Q: What does MACE-MPA-0 (machine-learned potential) give for La3BiAl4O12 (Im-3m)?
A: The formation energy from the elements is -3.13 eV atom⁻¹.

Q: What does PBE give for ordered LiFeP₀.₅As₀.₅ (P4mm) (remark: doubtful: the average over energy may be far from the value at the Fermi level itself, and can even change the other way)?
A: The density of electronic states g(E) within roughly 0.4 eV on either side of the Fermi level is 0.546 states/eV per atom.

Q: What does HSE06@PBE give for zinc-blende SiGe (F-43m)?
A: The calculated band-gap energy is 1.13 eV.
In the lab, Si0.5Ge0.5 (alloy, amorphous) shows an optical gap of 1.45 eV (film, hydrogenated a-Si,Ge:H, about 50 at.% Ge, glow discharge, Tauc plot).

Q: What does WC give for As substituting for Se (next to 3 Ta) in WTaS2Se2 (P3m1) (1 in 8)?
A: The density of electronic states g(E) within roughly 0.4 eV on either side of the Fermi level is 0.388 states/eV per atom.